First-principles data

With LDA, we obtain for polar orthorhombic (Pca21) Hf0.5Zr0.5O2 with Al on 6.25% of the cation sites and compensating vacancies on 1.56% of the O sites (clamped to the polar phase's (001) plane at +1% biaxial strain, in its own lowest orientation, one quasi-random Hf15Zr15Al2O63 cell) (remark: not checked against measurements) an energy difference from the polar Pca2_1 film, E − E_film(Pca2_1) of -4.6 meV per formula unit. With HSE06 on r2SCAN+rVV10 geometries, we obtain for Lu-doped polar orthorhombic HfO₂ (Pca2₁) with Lu on 6.25% of cation sites and charge-compensating vacancies on 1.56% of O sites (ε_xx = ε_yy = -2% referred to the polar phase's (001) plane, this phase's own lowest-energy orientation, one SQS realization, Hf₃₀Lu₂O₆₃) (remark: not checked against measurements) an energy difference from the polar Pca2_1 film, E − E_film(Pca2_1) of -35.1 meV per formula unit. Calculations on tetragonal (P42/nmc) HfO2 with Al on 12.5% of the cation sites and compensating vacancies on 3.12% of the O sites (clamped to the polar phase's (111) plane at 0% biaxial strain, in its own lowest orientation, one quasi-random Hf28Al4O62 cell) with r²SCAN (remark: the same calculation in r2SCAN+rVV10 missed its lab check; a more distorted form of the stress-free polar phase is lower; the tetragonal cell is distorted, and is tetragonal only on average) yield an energy difference from the polar Pca2_1 film, E − E_film(Pca2_1) of -50.2 meV per formula unit. Calculations on Ce-doped tetragonal ZrO₂ (P42/nmc) with 6.25% of the cation sites substituted (ε_xx = ε_yy = +1% referred to the polar phase's (111) plane, this phase's own lowest-energy orientation, one SQS realization, Zr₃₀Ce₂O₆₄) with r2SCAN+rVV10 (remark: this method missed its lab check) yield an energy difference from the polar Pca2_1 film, E − E_film(Pca2_1) of 15.9 meV per formula unit. Calculations on tetragonal (P42/nmc) HfO2 with Ti on 12.5% of the cation sites (clamped to the polar phase's (111) plane at 0% biaxial strain, in its own lowest orientation, one quasi-random Hf28Ti4O64 cell) with PBEsol (remark: the same calculation in r2SCAN+rVV10 missed its lab check; the tetragonal cell is distorted, and is tetragonal only on average) yield an energy difference from the polar Pca2_1 film, E − E_film(Pca2_1) of 28.7 meV per formula unit. Calculations on tin-doped HfO₂, antipolar orthorhombic phase (Pbca), dopant concentration 6.25% of cation sites (ε_xx = ε_yy = 0% referred to the polar phase's (111) plane, this phase's own lowest-energy orientation, one SQS realization, Hf₃₀Sn₂O₆₄) with r2SCAN+rVV10 (remark: not checked against measurements) yield an energy difference from the polar Pca2_1 film, E − E_film(Pca2_1) of -17.6 meV per formula unit. With r2SCAN+rVV10, we obtain for antipolar orthorhombic (Pbca) HfO2 with Sc on 12.5% of the cation sites and compensating vacancies on 3.12% of the O sites (clamped to the polar phase's (001) plane at 0% biaxial strain, in its own lowest orientation, one quasi-random Hf28Sc4O62 cell) (remark: not checked against measurements) an energy difference from the polar Pca2_1 film, E − E_film(Pca2_1) of -9.3 meV per formula unit. With r2SCAN+rVV10, we obtain for antipolar orthorhombic Pbca HfO₂ with cation fractions of 6.25% lanthanum and 6.25% tantalum (ε_xx = ε_yy = -2% referred to the polar phase's (001) plane, this phase's own lowest-energy orientation, one SQS realization, Hf₂₈La₂Ta₂O₆₄) (remark: not checked against measurements) an energy difference from the polar Pca2_1 film, E − E_film(Pca2_1) of -48.4 meV per formula unit. With r2SCAN+rVV10, we obtain for vacancy-compensated N-doped tetragonal ZrO₂ (P42/nmc), with N on 3.12% of anion sites and vacancies on 1.56% of O sites (sharing the in-plane lattice of the polar phase's (001) film at -2% biaxial strain, in the orientation where its own energy is lowest, Zr₃₂O₆₁N₂ computational cell) (remark: this method missed its lab check) an energy difference from the polar Pca2_1 film, E − E_film(Pca2_1) of -0.3 meV per formula unit. Calculations on the P21/c monoclinic phase of Hf₀.₅Zr₀.₅O₂ with Sr dopants at 3.12% of cation sites and charge-neutralizing O vacancies at 1.56% of sites (ε_xx = ε_yy = +3% referred to the polar phase's (111) plane, this phase's own lowest-energy orientation, one SQS realization, Zr₁₆Hf₁₅SrO₆₃) with LDA (remark: not checked against measurements) yield an energy difference from the polar Pca2_1 film, E − E_film(Pca2_1) of -42.0 meV per formula unit. With r2SCAN+rVV10, we obtain for Sc-doped polar orthorhombic HfO₂ (Pca2₁) with Sc on 6.25% of cation sites and charge-compensating vacancies on 1.56% of O sites (ε_xx = ε_yy = +1% referred to the polar phase's (111) plane, this phase's own lowest-energy orientation, one SQS realization, Hf₃₀Sc₂O₆₃) (remark: not checked against measurements) an energy difference from the polar Pca2_1 film, E − E_film(Pca2_1) of 0.0 meV per formula unit. Calculations on monoclinic P21/c HfO₂ doped with 6.25% Ti on the cation sites (ε_xx = ε_yy = 0% referred to the polar phase's (001) plane, this phase's own lowest-energy orientation, one SQS realization, Hf₃₀Ti₂O₆₄) with HSE06 on r2SCAN+rVV10 geometries (remark: not checked against measurements) yield an energy difference from the polar Pca2_1 film, E − E_film(Pca2_1) of -60.9 meV per formula unit. Calculations on t-ZrO₂:Y (P42/nmc) with 12.5% Y on the cation sublattice and 3.12% charge-compensating V_O on the O sublattice (ε_xx = ε_yy = 0% referred to the polar phase's (001) plane, this phase's own lowest-energy orientation, one SQS realization, Zr₂₈Y₄O₆₂) with r²SCAN (remark: the same calculation in r2SCAN+rVV10 missed its lab check; a more distorted form of the stress-free polar phase is lower; the tetragonal cell is distorted, and is tetragonal only on average) yield an energy difference from the polar Pca2_1 film, E − E_film(Pca2_1) of -20.3 meV per formula unit. With HSE06 on r2SCAN+rVV10 geometries, we obtain for Y-doped polar orthorhombic HfO₂ (Pca2₁) with Y on 6.25% of cation sites and charge-compensating vacancies on 1.56% of O sites (ε_xx = ε_yy = +1% referred to the polar phase's (111) plane, this phase's own lowest-energy orientation, one SQS realization, Hf₃₀Y₂O₆₃) (remark: not checked against measurements) an energy difference from the polar Pca2_1 film, E − E_film(Pca2_1) of 0.0 meV per formula unit. Calculations on the polar Pca2₁ phase of HfO₂ with 6.25 cat.% La and 6.25 cat.% Nb (ε_xx = ε_yy = 0% referred to the polar phase's (001) plane, this phase's own lowest-energy orientation, one SQS realization, Hf₂₈La₂Nb₂O₆₄) with r2SCAN+rVV10 (remark: not checked against measurements) yield an energy difference from the polar Pca2_1 film, E − E_film(Pca2_1) of 0.0 meV per formula unit. Calculations on polar orthorhombic (Pca21) ZrO2 with Gd on 12.5% of the cation sites and compensating vacancies on 3.12% of the O sites (clamped to the polar phase's (001) plane at 0% biaxial strain, in its own lowest orientation, one quasi-random Zr28Gd4O62 cell) with LDA (remark: not checked against measurements; a more distorted form of the stress-free polar phase is lower) yield an energy difference from the polar Pca2_1 film, E − E_film(Pca2_1) of 0.0 meV per formula unit. Calculations on polar orthorhombic ZrO₂ (space group 29) with a cation-site Ce fraction of 12.5% (ε_xx = ε_yy = +2% referred to the polar phase's (001) plane, this phase's own lowest-energy orientation, one SQS realization, Zr₂₈Ce₄O₆₄) with PBEsol (remark: not checked against measurements) yield an energy difference from the polar Pca2_1 film, E − E_film(Pca2_1) of -11.1 meV per formula unit. Calculations on Sr-doped polar orthorhombic Hf₀.₅Zr₀.₅O₂ (Pca2₁) with Sr on 6.25% of cation sites and charge-compensating vacancies on 3.12% of O sites (ε_xx = ε_yy = +2% referred to the polar phase's (001) plane, this phase's own lowest-energy orientation, one SQS realization, Hf₁₅Zr₁₅Sr₂O₆₂) with HSE06 on r2SCAN+rVV10 geometries (remark: not checked against measurements) yield an energy difference from the polar Pca2_1 film, E − E_film(Pca2_1) of -15.4 meV per formula unit. With HSE06 on r2SCAN+rVV10 geometries, we obtain for antipolar ZrO₂, orthorhombic, SG 61 (Pbca) (polar-phase (101) in-plane lattice, ε_∥ = -1%, this phase in its lowest-energy epitaxial orientation) (remark: not checked against measurements) an energy difference from the polar Pca2_1 film, E − E_film(Pca2_1) of -11.4 meV per formula unit. With r²SCAN, we obtain for antipolar orthorhombic (Pbca) ZrO2 with La on 6.25% of the cation sites and compensating vacancies on 1.56% of the O sites (clamped to the polar phase's (111) plane at -1% biaxial strain, in its own lowest orientation, one quasi-random Zr30La2O63 cell) (remark: not checked against measurements) an energy difference from the polar Pca2_1 film, E − E_film(Pca2_1) of -2.0 meV per formula unit. With r2SCAN+rVV10, we obtain for antipolar orthorhombic (Pbca) Hf0.5Zr0.5O2 with Ti on 12.5% of the cation sites (clamped to the polar phase's (001) plane at +2% biaxial strain, in its own lowest orientation, one quasi-random Hf14Zr14Ti4O64 cell) (remark: not checked against measurements) an energy difference from the polar Pca2_1 film, E − E_film(Pca2_1) of -4.9 meV per formula unit. Calculations on antipolar orthorhombic (Pbca) HfO2 with Mg on 3.12% of the cation sites and compensating vacancies on 1.56% of the O sites (clamped to the polar phase's (001) plane at +2% biaxial strain, in its own lowest orientation, one quasi-random Hf31MgO63 cell) with r²SCAN (remark: not checked against measurements) yield an energy difference from the polar Pca2_1 film, E − E_film(Pca2_1) of -20.5 meV per formula unit. With HSE06 on r2SCAN+rVV10 geometries, we obtain for La-doped antipolar orthorhombic Pbca ZrO₂ with 12.5% La on the cation sites and 3.12% charge-compensating O vacancies on the O sites (ε_xx = ε_yy = 0% referred to the polar phase's (111) plane, this phase's own lowest-energy orientation, one SQS realization, Zr₂₈La₄O₆₂) (remark: not checked against measurements; the polar phase is strongly distorted) an energy difference from the polar Pca2_1 film, E − E_film(Pca2_1) of 6.2 meV per formula unit. With r²SCAN, we obtain for substoichiometric polar Pca2_1 ZrO₂ with uncompensated oxygen vacancies occupying 3.12% of the O sublattice (sharing the in-plane lattice of the polar phase's (001) film at +2% biaxial strain, in the orientation where its own energy is lowest, Zr₃₂O₆₂ computational cell) (remark: not checked against measurements) an energy difference from the polar Pca2_1 film, E − E_film(Pca2_1) of -6.7 meV per formula unit.